Computed values

uncharged 180° DW in SnS-type PbGeTe2 monolayer (top sublayer Ge/Te, bottom sublayer Pb/Te), relaxation started from a wall between two rows, 10 cells per pair of walls
functional: DFT-PBEsol
remark: not checked against measurements; the wall may be at a saddle, and functionals differ widely
wall energy (negative if stripes are preferred): 27.76 meV/Å
wall width (from the steepest gradient between rows): 6.5 Å
peak polar displacement between the walls as a share of the uniform layer's: 0.99

an uncharged 180° domain wall in an SnS-type monolayer of SnGeTe2 (Ge and Te above, Sn and Te below), started between two rows, two walls per 10 cells
functional: DFT (LDA)
remark: not checked against measurements; the wall may be at a saddle, and functionals differ widely
wall energy (negative if stripes are preferred): 19.45 meV/Å
wall width (from the steepest gradient between rows): 10.8 Å
peak polar displacement between the walls as a share of the uniform layer's: 0.93